Calculated properties

formula	case	functional	remark	segregation energy from its most stable site in bulk W (negative if bound) (most stable site) [eV]
Al at the Σ3 (112)[1-10] symmetric tilt grain boundary (coherent twin) in bcc W	1.36 solute atoms per nm²	RPBE	the same calculation in r2SCAN missed its lab check	-0.14